First-principles data

compound  symmetry  system  functional  result
La3YIn4  P4/mmm  -  PBEsol  near-Fermi-level density of states (DOS, window half-width ≈ 0.4 eV) 0.713 states/eV per atom
orthorhombic CsSrCO₃F  Amm2, #38  K at the Sr position, substituted fraction x = 1/4  LC-ωPBE  calculated max. energy gap near E_F 6.974 eV; calculated E_LUMO − E_HOMO 3.489 eV; total spin magnetic moment of the cell 1 μ_B; maximum atom-resolved spin moment 0.228 μ_B